Calculated properties

With HSE, we obtain for TiSnPtSe6 (No. 149) (remark: doubtful: it includes the strain energy of another functional's geometry) a Sn2PtSe6–Ti2PtSe6 mixing energy (P-31m endmembers as reference) of 60.05 meV/atom.